| Compound | Symmetry | Case | Theory | Remark | Result | measured |
|---|---|---|---|---|---|---|
| LiBaAs | #187 | - | DD-RSH-CAM | - | theoretical widest gap near the Fermi level 1.318 eV; theoretical gap between filled and empty levels 1.318 eV | - |
| SrZnGa | #194 | - | DFT (PBEsol) | - | density of states within about 0.4 eV of the Fermi level 0.635 states/eV per atom | - |
| BaSrPtO<sub>3</sub> | #12 | (100) slab, 6.5 Å thick | r2SCAN meta-GGA | - | ionization energy 2.27 eV | - |
| HfFeGe | #129 | (001) slab, 12.4 Å thick | HSE06 hybrid DFT | - | density of states within about 0.2 eV of the Fermi level 0.346 states/eV per atom | - |
| AuAl | #193 | (0001) slab, 7.1 Å thick | r2SCAN meta-GGA | doubtful | density of states within about 0.2 eV of the Fermi level 0.330 states/eV per atom | - |
| Ba<sub>2</sub>MgSn<sub>6</sub> | #164 | (11-20) slab, 10.4 Å thick | v2-sregTM | - | work function 3.95 eV | - |
| Li4NpO5 | I4/m | - | r2SCAN meta-GGA | - | theoretical gap between filled and empty levels 1.921 eV | - |
| Pu | #70 | (010) slab, 9.7 Å thick | HSE06 hybrid DFT | - | theoretical band gap 0.00 eV | bulk Pu (γ, orthorhombic, Fddd): band gap 0 eV (metallic, no gap) |